DFT results

We ran DFT (r2SCAN) on CrRh₆Ag [P4/mmm] and found that its volume is 14.0 Å³/atom. When Ca₃SbBrCl₂ [P4/mmm] is calculated with BEEF-vdW, the electron effective mass is 0.46 m_e. When NaGaCr₂O₈ [C2/m] (ε_biax = +3.6% in the (100) plane) is calculated with hybrid DFT (HSE06), the longest distance from Ga to its first shell of neighbours is 2.009 Å and the strain normal to the (100) plane is -2.095 %. When Ni₃Sb₂ [Ibam] (ε_biax = +1% in the (001) plane) is calculated with DFT-LDA, the density of states within about 0.2 eV of the Fermi level is 0.469 states/eV per atom. When LaTaN₂O [Fmmm] (-3% [100] uniaxial strain) is calculated with DFT (r2SCAN) (remark: doubtful), the electron effective mass is 0.25 m_e. When SrCrF₆ [Fm-3m] is calculated with PET-OMat-S (machine-learned potential), the lowest optical phonon at the zone centre (negative if imaginary) is -32.04 cm⁻¹. When VMo₃S₇Se [Cm] is calculated with rVV10, the density of states within about 0.4 eV of the Fermi level is 0.338 states/eV per atom. When CrSi2-type WAl₂ is calculated with mBEEF, the density of states within about 0.2 eV of the Fermi level is 0.725 states/eV per atom.